DFT results

Task: estimate the G0W0@r2SCAN (with r2SCAN's spin-orbit coupling added) result for AgAl3As2Te2 [P-4m2].
Answer: computed least direct gap by G0W0 with spin-orbit coupling 1.88 eV and computed excess of the least direct gap over the band gap by G0W0 with spin-orbit coupling 0.04 eV

Q: What does r2SCAN, from the optical spectrum give for Fe₃Co₃Si₂ [#160]?
A: The plasma energy of the free electrons is 5.26 eV.

Q: What does r2SCAN give for ZrCu₄Si₂ [#166]?
A: The volume is 13.7 Å³/atom.

Task: estimate the r2SCAN result for Fe₂MoAl [#225].
Answer: volume that the moments add 6.69 % and magnetic deformation 1.34 %

Q: What does r2SCAN+rVV10 give for RbIrS₂ [#166]?
A: The magnetic moment is 0.00 μB/atom.

Task: estimate the HSE06 result for zinc blende BePo.
Answer: computed least direct gap 2.46 eV

Q: What does r2SCAN give for Ca₂N [#166]?
A: The magnetic moment is 0.00 μB/atom.

Task: estimate the linear response in r2SCAN result for PdAu₇ [#225].
Answer: electron-phonon coupling λ 0.16

Task: estimate the r2SCAN result for Sr₂Cu₂NpS₅ [#12].
Answer: formation energy -1.69 eV/atom

Task: estimate the r2SCAN result for CoNiSi₄ [#123].
Answer: shear modulus 88 GPa and Young's modulus 228 GPa

Task: estimate the r2SCAN+U result for Fe2WO6 [P42/mnm].
Answer: density 6.73 g/cm³ and energy above competing phases 13 meV/atom

Q: What does r2SCAN give for BiAlTeO₆ [#149]?
A: The volume is 12.4 Å³/atom.

Task: estimate the r2SCAN+DMFT at 600 K with a fixed double counting result for YCo₂Ga₃ [#63].
Answer: daylight transmittance of a metal's 10 nm film by DMFT 27 %, paramagnet's gap in DMFT's optics 0.0 eV, weight of the conductivity under 0.5 eV by DMFT, as a share of the bands' 91 %, absorption coefficient at 5000 nm by DMFT 30.0 per μm, reflectance at 5000 nm by DMFT 87 % and solar absorptance of a flat surface by DMFT 46.8 %

Q: What does r2SCAN give for Cd3Te2S [P3m1]?
A: The density is 5.44 g/cm³, the energy above competing phases is 46 meV/atom and the cohesive energy is 2.39 eV/atom.

Q: What does r2SCAN+U give for CuVSbO₆ [#7]?
A: The shear modulus is 75 GPa and the Young's modulus is 195 GPa.

Q: What does PBEsol give for Sr₇In₃O₂ [#65]?
A: The formation energy is -1.20 eV/atom.

Q: What does r2SCAN give for Ce₂Pt₃Al₅ [#36]?
A: The bulk modulus is 115 GPa.

Task: estimate the r2SCAN+rVV10 result for the (001) surface of KNd(CO3)2 [Pc] (remark: may be polar).
Answer: surface energy 0.74 J/m2

Q: What does r2SCAN+U give for columbite-type ZnV₂O₆?
A: The shear modulus is 62 GPa and the Young's modulus is 166 GPa.

Q: What does r2SCAN+rVV10 give for AuSi [#63]?
A: The magnetic moment is 0.00 μB/atom.

Q: What does AMSET (on HSE06's bands) give for InSe₃ [#1]?
A: The mobility of electrons in the photodiode is 77.5 cm²/(V s) and the mobility of holes in the photodiode is 6.4 cm²/(V s).

Q: What does r2SCAN+U give for MgV₄O₁₀ [#38]?
A: The formation energy is -2.45 eV/atom.

Q: What does HSE06 give for CdAlON [#29]?
A: The computed band gap is 2.46 eV.

Task: estimate the PBEsol, with HSE06's band energies result for ilmenite-type MgTiO₃.
Answer: acoustic phonons' share of the holes' resistance, to the nearest 5% 15 %, momentum relaxation time of holes 6 fs, hole mobility along c, where the crystal is tetragonal, trigonal or hexagonal 2 cm²/(V s), hole mobility from full matrix elements, along the best axis 3 cm²/(V s), size of the Seebeck coefficient with 10¹⁸ holes per cm³, by that model 750 μV/K and holes' density-of-states mass on HSE06's bands 11.88 mₑ